DFT results

Crystal	System	Theory	Remark	(+1/0) charge transition level above the a-Al₂O₃ VBM [eV]	E_C − E_t (+1/0, a-Al₂O₃) [eV]	(+1/0) charge transition level above the a-SiO₂ VBM [eV]	E_C − E_t (+1/0, a-SiO₂) [eV]
H interstitial near the amorphous Al₂O₃/amorphous SiO₂ interface	within amorphous Al₂O₃, 3.0 Å off interface 1, attached to 1 O in charge state q = +1, to 2 Al in charge state q = -1	HSE06	one site in one model; a metastable level; includes a wider rearrangement of the stack; the H stays a proton, with its electrons on the stack's own atoms; its depth differs with its charge; this method missed its lab check	4.70	0.74	5.22	2.25